First-principles data

When PdTaHfSb3 (space group No. 24) is calculated with DFT-PBEsol (remark: doubtful), the E_mix (ref. Ta2PdSb3 and Hf2PdSb3, both P-4m2) is 8.751 meV per atom.